| compound | symmetry | case | method | remark | result |
|---|---|---|---|---|---|
| 4H-SiC | P6₃mc, No. 186 | pair made of a Sc dopant on a Si site and a vanadium dopant on a Si site, 4H polytype, charge -1, spin 1/2, on the quasi-cubic site of Si and the quasi-cubic site of Si, about C1 symmetry, nucleus: Si with 4 C at 1.82 to 1.89 Å, 3.14 Å from the atom with the most spin | DD-PBE0 on HSE06 geometries | - | spin-up minus spin-down electron count in the atom's Voronoi cell 0.010 electrons |
| monoclinic HfO₂ | - | La–Si complex (La_Hf–Si_Hf), charge 0, spin 1/2, about C1 symmetry, nucleus: Hf with 7 O at 2.01 to 2.27 Å, 2.14 Å from the atom with the most spin | HSE06 | a lower, rearranged state exists | spin-up minus spin-down electron count in the atom's Voronoi cell -0.015 electrons; net s-electron spin within the atom's projector augmented-wave sphere -0.001 electrons; PAW-sphere p spin population of the atom -0.001 electrons; integrated d spin density inside the atomic PAW sphere -0.014 electrons |